Computed values

LiLa2CuO2Te2 (P-4m2, No. 115) / r²SCAN+D4 / enthalpy of formation: -2.33 eV/atom
Sc2CuIn (P4/mmm) / LDA (remark: doubtful: it includes the strain energy of another functional's geometry) / enthalpy of formation: -0.40 eV/atom
dolomite-type BaB2TiO6 / WC (remark: doubtful: it includes the strain energy of another functional's geometry) / enthalpy of formation: -2.86 eV/atom
RbCaH2F (P4/mmm, No. 123) / r²SCAN-L / enthalpy of formation: -1.53 eV/atom
GeSi6C (P3m1, No. 156) / r²SCAN+SOC / enthalpy of formation: 0.29 eV/atom
InAl4P4Sb (R3m, No. 160) / LAK (remark: doubtful: it includes the strain energy of another functional's geometry) / enthalpy of formation: -0.54 eV/atom
ordered Ga2Se2.5S0.5 (Cm, No. 8) / HSE06 / enthalpy of formation: -0.71 eV/atom
intermetallic SrMgZn2Ga (Imm2, No. 44) / PBEsol / enthalpy of formation: -0.26 eV/atom